First-principles data

La2Rh4AlGe3 (P-4m2), neutral interstitial aluminum, 30-site supercell
functional: DFT-r2SCAN
maximum displacement of a host atom from its unrelaxed position: 1.947 Å

CoCuIn2 (P4/mmm), neutral In-on-Cu antisite, 32-atom cell
functional: DFT-r2SCAN
maximum displacement of a host atom from its unrelaxed position: 0.198 Å